Simulation summary

C-for-Si substitution near the SiO₂/Si₃N₄ interface, 1.8 Å from interface 2 in a-SiO₂, coordinated by 1 N and 3 O / r2SCAN meta-GGA (remark: one site in one model; a metastable level in HSE06; includes a wider rearrangement of the stack; its depth differs with its charge; the same calculation in HSE06 missed its lab check) / transition level above valence band of amorphous Si3N4 (-1/-2) 2.01 eV
V_Al near the Si₃N₄/Al₀.₂₅Ga₀.₇₅N interface on the polar faces of Al₀.₂₅Ga₀.₇₅N, d = 1.4 Å from interface 2 into Al₀.₂₅Ga₀.₇₅N, (0001̄) N-face of Al₀.₂₅Ga₀.₇₅N abutting Si₃N₄, NN: 4 N / HSE06 hybrid DFT (remark: one site in one model; includes a wider rearrangement of the stack; not converged with the cell's size; this method missed its lab check) / transition level above valence band of amorphous Si3N4 (-2/-3) 1.85 eV / transition level below conduction band of amorphous Si3N4 (-2/-3) 2.59 eV
H interstitial near the amorphous Al₂O₃/amorphous Si₃N₄ interface, distance to interface 2 = 3.8 Å, in a-Si₃N₄, CN(N) = 1 at q = +1, CN(Si) = 1 at q = -1 / HISS (remark: one site in one model; a metastable level in HSE06; its rebonding leaves an atom further out short of a bond; the H stays a proton, with its electrons on the stack's own atoms; the same calculation in HSE06 missed its lab check) / transition level above valence band of amorphous Si3N4 (+1/0) 3.77 eV